First-principles data

Task: estimate the learned potential, on a structure that it relaxed and DFT didn't result for a (101̄) slab of RbWCl₆ (C2/c) (slab: large).
Answer: hydrogen adsorption energy predicted by a machine-learning interatomic potential on a structure optimised by the potential rather than by DFT 0.12 eV, sulfur adsorption energy predicted by a machine-learning interatomic potential on a structure optimised by the potential rather than by DFT 1.18 eV and MLIP-predicted adsorption energy difference (H minus S) at the MLIP-optimized geometry without DFT reoptimization -1.06 eV

Q: What does learned potential, on a structure that it relaxed and DFT didn't give for a (101) slab of ScIrAl (Pnma) (slab: large)?
A: The hydrogen adsorption energy predicted by a machine-learning interatomic potential on a structure optimised by the potential rather than by DFT is -0.612 eV.

Task: estimate the learned potential, on a structure that it relaxed and DFT didn't result for a (100) slab of rocksalt ZrC (Fm3̄m).
Answer: hydrogen adsorption energy predicted by a machine-learning interatomic potential on a structure optimised by the potential rather than by DFT -0.67 eV, chlorine adsorption energy predicted by a machine-learning interatomic potential on a structure optimised by the potential rather than by DFT -0.61 eV and MLIP-predicted adsorption energy difference (H minus Cl) at the MLIP-optimized geometry without DFT reoptimization -0.06 eV

Q: What does learned potential, on a structure that it relaxed and DFT didn't give for a (001) slab of MgPd₇As₂ (I4/mmm) (slab: large)?
A: The hydrogen adsorption energy predicted by a machine-learning interatomic potential on a structure optimised by the potential rather than by DFT is -0.44 eV, the sulfur adsorption energy predicted by a machine-learning interatomic potential on a structure optimised by the potential rather than by DFT is -1.071 eV and the MLIP-predicted adsorption energy difference (H minus S) at the MLIP-optimized geometry without DFT reoptimization is 0.63 eV.

Task: estimate the learned potential, on a structure that it relaxed and DFT didn't result for a (101̄1) slab of LaIr₂O₆ (P3̄1m) (slab: large).
Answer: hydrogen adsorption energy predicted by a machine-learning interatomic potential on a structure optimised by the potential rather than by DFT -1.39 eV

Q: What does learned potential, on a structure that it relaxed and DFT didn't give for a (131) slab of Mn₅Ir (Cmmm) (slab: large)?
A: The hydrogen adsorption energy predicted by a machine-learning interatomic potential on a structure optimised by the potential rather than by DFT is -0.56 eV, the MLIP adsorption energy of CO at the MLIP-relaxed geometry, without DFT relaxation is -1.757 eV and the machine-learning force field (MLFF) ΔE_ads(H) − ΔE_ads(CO) after MLFF relaxation with no DFT refinement is 1.20 eV.